Calculated properties

r2SCAN+rVV10 run on H2O on NH-terminated θ-TaN(0001), a complete NH layer occupying the next N sites, molecular adsorbate, areal density 1.12 nm⁻² (remark: an idealized termination) finished: deformation energy of the surface = 0.05 eV, deformation energy of the adsorbate = 0.00 eV, interaction energy of the deformed adsorbate and surface = -0.37 eV, nonlocal dispersion term of the adsorption energy = -0.11 eV, zero-point energy change on adsorption = 0.06 eV, highest harmonic wavenumber of the adsorbate = 3859 cm-1
DD-r2SCAN run on 4H-SiC in P63mc, Cl on C's site, on the hexagonal site of C, net spin 0 μB at charge +3 and 1 μB at charge +2, in a metastable form at charge +3 (remark: other motions may carry the capture; the carrier moves to other atoms on the way, and a lower barrier may exist; such barriers missed their lab check, and real ones can be far lower) finished: Marcus capture barrier (electron capture at charge +3) = 0.49 eV
r2SCAN+rVV10 run on clean Ru(0001) surface, reaction [C2H3O2]* + Ru(tmm)(CO)3 → [C2H3O2]Ru(tmm)(CO)2* + CO (Ru(tmm)(CO)3 = tricarbonyl(trimethylenemethane)ruthenium) at a full inhibitor layer of acetic acid (bound by AcOH → C2H3O2* + ½ H2; 7.6 per nm²), less one molecule per cell,, A = 1.57 nm² per cell (remark: not checked against measurements; an unconfirmed saddle) finished: transition-state energy (relative to the separated reactants) = 1.98 eV, activation barrier (from the adsorbed state) = 2.45 eV
HSE06 run on diamond cubic Si in Fd-3m, C_i, charge +1, spin 1/2, about C2v symmetry, nucleus: Si with 1 C at 1.85 Å and 3 Si at 2.34 to 2.45 Å, 1.85 Å from the atom with the most spin, mean of 2 alike finished: net spin on the atom (in its Voronoi cell) = 0.011 electrons, net s spin on the atom (in its PAW sphere) = -0.004 electrons, net p spin on the atom (in its PAW sphere) = -0.009 electrons, net d spin on the atom (in its PAW sphere) = 0.011 electrons
PBE0-D3(BJ)//ωB97X-D3(BJ) run on gas-phase dissociative electron attachment e⁻ + SnMeF2 → SnMeF⁻ + F (remark: not checked against measurements) finished: thermochemical threshold energy at 0 K = 2.60 eV
r2SCAN+rVV10//rev-vdW-DF2 run on reaction Rh(EtCp)(cod)* + H* → Rh(cod)* + EtCpH* on Rh(211), EtCpH: 1-ethylcyclopentadiene, cod: 1,5-cyclooctadiene (remark: this method puts whole depositions too far uphill; the slab's lower magnetic state isn't used) finished: reaction energy (each species adsorbed separately) = -1.35 eV
PBEsol run on RuSi in Pm-3m, random vacancies on the Ru sublattice, concentration 12% on the ruthenium sublattice, 6.1 per 100 sites overall finished: shortest distance from Ru to the nearest Ru = 2.81 Å, shortest distance from Ru to the nearest Si = 2.39 Å, shortest distance from Si to the nearest Si = 2.43 Å
rev-vdW-DF2 with HSE06 band edges run on 2H-MoSe2 in P63/mmc, P on Se's site, with the pure elements as reservoirs (remark: not checked against measurements) finished: formation energy with Fermi level in mid gap = 0.88 eV, most stable charge with Fermi level in mid gap = -1 e
binary-encounter-Bethe (BEB) theory on Hartree-Fock orbitals with an ωB97M-V threshold run on gaseous InMe3(C2H4), name: (ethylene)trimethylindium (remark: not checked against measurements) finished: total electron-impact ionization cross section at 70 eV = 18.8 Å², total electron-impact ionization cross section at 100 eV = 18.2 Å², total electron-impact ionization cross section at 200 eV = 14.5 Å², total electron-impact ionization cross section at 500 eV = 8.58 Å², total electron-impact ionization cross section at 1000 eV = 5.24 Å²
scalar-relativistic r2SCAN run on isolated neutral O–Cr atom pair, ΔE = E_pair − ΣE_atom, lowest electronic state identified (remark: not checked against measurements) finished: interaction energy (0.9 Å apart) = 35.10 eV, interaction energy (1 Å apart) = 18.79 eV, interaction energy (1.1 Å apart) = 8.768 eV, interaction energy (1.2 Å apart) = 2.488 eV, interaction energy (1.3 Å apart) = -1.390 eV, interaction energy (1.4 Å apart) = -3.508 eV
r2SCAN+rVV10 run on 2H-MoTe2 in P63/mmc, As on Mo's site finished: Bader charge of the As atom (defect charge +1) = -0.09 e, Bader charge of the As atom (defect charge 0) = -0.08 e, Bader charge of the As atom (defect charge -1) = -0.07 e, Bader charge of the As atom (defect charge -2) = -0.03 e
ωB97M(2)//PBE0-D3(BJ) run on gas-phase reaction In(NMe2)(OH)2 → In(OH)2 + NMe2 (remark: not checked against measurements) finished: bond dissociation enthalpy at 298 K = 230.2 kJ/mol
r2SCAN run on interstitial H in non-crystalline In-Ga oxide of metal ratio In:Ga = 1:1, q = -1, hydroxyl site: O coordinated by In (2.18 Å), In (2.24 Å), Ga (2.24 Å), next O 2.14 Å away from H (remark: a learned potential made the glass; this method's wavenumbers just missed their lab check) finished: harmonic O-H stretch wavenumber = 3587 cm-1, O-H bond length = 0.976 Å, Bader charge of H = 0.60 e
rev-vdW-DF2 run on N2/CoAl(110) with mixed Al/Co termination finished: shortest bond from adsorbate N to surface Co = 1.79 Å, N-N bond length within the adsorbate = 1.12 Å
HSE06 ΔSCF on r2SCAN geometries run on cubic GaAs, As_Ga-H_i complex, charge +1, atom: As with 4 As at 2.48 to 3.05 Å, part of the defect (remark: such values missed their lab check; one k-point can split like atoms by about 0.3 eV) finished: core-level As 3d binding-energy shift (relative to the perfect crystal) = 1.36 eV
r2SCAN+rVV10 run on Cu(111) at a terrace loading of 1.1 F/nm², etch step *CuF + *F → CuF2(g) (the Cu is an adatom, and takes F from the terrace), surface area of 0.88 nm² per cell (remark: not checked against measurements) finished: reaction energy (to the adsorbed products, before desorption) = -0.32 eV